DFT results

LDA run on Ge2HfO8Ti (space group Imm2), neutral vacant oxygen site (site 2 of 4), vs. pure elements, 24 atoms/cell (remark: doubtful: it includes the strain energy of another functional's geometry) finished: formation energy E_f = 4.78 eV
HSE run on V3C (space group Pmmn), neutral C interstitial, 32-atom cell, C-rich (remark: doubtful: it includes the strain energy of another functional's geometry) finished: formation energy E_f = -0.61 eV
r²SCAN run on AuCu6Ga (space group P-6m2), neutral vacant copper site (site 1 of 2), vs. pure elements, 24 atoms/cell finished: formation energy E_f = 0.85 eV
r²SCAN run on Al2BP3 (space group Cm), neutral B vacancy (site 2 of 2), 72-atom cell, from the pure elements finished: formation energy E_f = 2.89 eV
r²SCAN run on BiLa14Mg (space group P4/mmm), neutral vacant lanthanum site (site 3 of 5), vs. pure elements, 32 atoms/cell finished: formation energy E_f = 1.26 eV
PET-OMat-S (machine-learned potential) run on Sr7Pd2Ag2 (space group Imm2), neutral Sr vacancy (next to 3 Ag and 2 Pd), 33-atom cell, from the pure elements (remark: doubtful: a label or description may not fit the structure that was computed) finished: formation energy E_f = 1.10 eV
GGA-PBEsol run on Au3BaGa2 (space group P6/mmm), neutral vacant gallium site, vs. pure elements, 36 atoms/cell finished: formation energy E_f = 1.05 eV
r²SCAN run on Li2PbF6 (lithium hexafluoroplumbate) (space group R3), neutral vacant fluorine site (site 2 of 2), vs. pure elements, 36 atoms/cell finished: formation energy E_f = 2.97 eV
optPBE-vdW run on GaRh4Sc3 (space group R-3m), neutral gallium-on-scandium antisite defect (14-fold site), vs. pure elements, 32 atoms/cell (remark: doubtful: it includes the strain energy of another functional's geometry) finished: formation energy E_f = 0.64 eV
r²SCAN run on In4AlAs4Sb (space group I-4m2), neutral In-on-As antisite (next to 4 In), 30-atom cell, from the pure elements finished: formation energy E_f = 2.37 eV
r2SCAN+SOC run on AsP5Sr8 (space group I-4), neutral hydrogen interstitial, vs. pure elements, 28 atoms/cell (remark: doubtful: it includes the strain energy of another functional's geometry) finished: formation energy E_f = -0.66 eV
HSE run on C5V2Zr3 (space group C2/m), neutral zirconium-on-vanadium antisite defect, vs. pure elements, 30 atoms/cell (remark: doubtful: it includes the strain energy of another functional's geometry) finished: formation energy E_f = -1.38 eV